Simulation summary

formula  system  functional  remark  result
InGaZnO4 in the amorphous phase  O atom (bonded to 3 Ga; 2.70 Å from the defect) at an O vacancy (charge +2; the missing O was bonded to 2 In and 1 Zn; nearest metals In at 2.2 Å, Ga at 2.4 Å, Zn at 2.7 Å, Ga at 3.0 Å and In at 3.0 Å)  HSE06 on r2SCAN geometries  such values missed their lab check; a learned potential made the glass  nuclear quadrupole coupling constant C_Q of ¹⁷O 5.34 MHz
amorphous oxide of Ga and Zn in the atomic ratio 1:1  O atom (bonded to 2 Ga and 1 Zn; 3.62 Å from the defect) at an O vacancy holding one H (charge +1; as H on metal; the missing O was bonded to 2 Ga and 1 Zn; nearest metals Zn at 1.9 Å, Ga at 2.1 Å, Ga at 2.2 Å, Ga at 3.2 Å and Zn at 3.2 Å)  r2SCAN meta-GGA  such values missed their lab check; a learned potential made the glass  nuclear quadrupole coupling constant C_Q of ¹⁷O 4.76 MHz; quadrupolar asymmetry parameter ηQ 0.52
amorphous oxide of In and Zn in the atomic ratio 1:5  O atom (bonded to 1 In and 3 Zn; 3.11 Å from the defect) at an O vacancy holding one H (charge +1; as H on metal; the missing O was bonded to 3 In; nearest metals In at 2.1 Å, In at 2.2 Å, In at 2.9 Å, In at 3.5 Å and Zn at 3.6 Å)  r2SCAN meta-GGA  such values missed their lab check; a learned potential made the glass  nuclear quadrupole coupling constant C_Q of ¹⁷O 3.46 MHz; quadrupolar asymmetry parameter ηQ 0.10
amorphous In-Ga-Zn oxide (In:Ga:Zn = 3:1:2)  O atom (bonded to 2 In, 1 Ga and 1 Zn at 1.85 to 2.31 Å), defect-free, quenched sample 2  r2SCAN with semicore states  such values missed their lab check; a learned potential made the glass  nuclear quadrupole coupling constant C_Q of ¹⁷O 2.44 MHz
a-InGaZnO (In:Ga:Zn = 1:3:2)  O atom (bonded to 1 In, 1 Ga and 1 Zn; 3.99 Å from the defect) at interstitial H (charge +1; as a hydroxyl; nearest metals Ga at 2.3 Å, Zn at 2.7 Å, In at 2.7 Å, Ga at 2.9 Å and In at 2.9 Å)  r2SCAN meta-GGA  such values missed their lab check; a learned potential made the glass  nuclear quadrupole coupling constant C_Q of ¹⁷O 4.95 MHz; quadrupolar asymmetry parameter ηQ 0.55
amorphous oxide of Ga and Zn in the atomic ratio 2:1  O atom (bonded to 4 Ga; 3.43 Å from the defect) at an O vacancy holding one H (charge +1; as H on metal; the missing O was bonded to 3 Ga; nearest metals Ga at 1.8 Å, Ga at 2.0 Å, Ga at 2.3 Å, Zn at 3.2 Å and Ga at 3.3 Å)  r2SCAN meta-GGA  such values missed their lab check; a learned potential made the glass  nuclear quadrupole coupling constant C_Q of ¹⁷O 2.84 MHz; quadrupolar asymmetry parameter ηQ 0.50
amorphous In-Ga-Zn oxide (In:Ga:Zn = 2:1:3)  O atom (bonded to 4 In; 3.81 Å from the defect) at interstitial H (charge +1; as a hydroxyl; nearest metals Zn at 2.3 Å, In at 2.3 Å, Zn at 2.4 Å, Ga at 2.7 Å and Zn at 3.0 Å)  LAK on r2SCAN geometries  such values missed their lab check; a learned potential made the glass; the sign means little, as η is near 1  nuclear quadrupole coupling constant C_Q of ¹⁷O -1.36 MHz
amorphous oxide of In and Ga in the atomic ratio 2:1  O atom (bonded to 3 In and 1 Ga at 1.94 to 2.51 Å), quenched, defect-free, sample ID 1  HSE06 on r2SCAN geometries  such values missed their lab check; a learned potential made the glass  nuclear quadrupole coupling constant C_Q of ¹⁷O -2.87 MHz
amorphous oxide of In and Ga in the atomic ratio 1:2  O atom (bonded to 1 In and 2 Ga at 1.80 to 2.13 Å), quenched, defect-free, sample ID 2  HSE06 on r2SCAN geometries  such values missed their lab check; a learned potential made the glass  nuclear quadrupole coupling constant C_Q of ¹⁷O 6.14 MHz
amorphous oxide of In and Zn in the atomic ratio 1:1  O atom (bonded to 1 In and 3 Zn; 3.65 Å from the defect) at an O vacancy holding two H (charge +2; as one H on metal and a hydroxyl; the missing O was bonded to 2 In and 1 Zn; nearest metals Zn at 1.9 Å, In at 2.0 Å, In at 2.3 Å, In at 3.2 Å and In at 3.4 Å)  HSE06 on r2SCAN geometries  such values missed their lab check; a learned potential made the glass  nuclear quadrupole coupling constant C_Q of ¹⁷O 2.52 MHz
amorphous oxide of In and Ga in the atomic ratio 1:1  O atom (bonded to 1 In and 2 Ga at 1.86 to 2.14 Å), quenched, defect-free, sample ID 1  HSE06 on r2SCAN geometries  such values missed their lab check; a learned potential made the glass  nuclear quadrupole coupling constant C_Q of ¹⁷O 4.67 MHz
amorphous oxide of Ga and Zn in the atomic ratio 1:2  O atom (bonded to 2 Ga and 2 Zn; 3.16 Å from the defect) at an O vacancy holding one H (charge +1; as H on metal; the missing O was bonded to 1 Ga and 3 Zn; nearest metals Ga at 1.8 Å, Zn at 1.9 Å, Zn at 2.4 Å, Zn at 3.0 Å and Zn at 3.2 Å)  HSE06 on r2SCAN geometries  such values missed their lab check; a learned potential made the glass  nuclear quadrupole coupling constant C_Q of ¹⁷O -1.98 MHz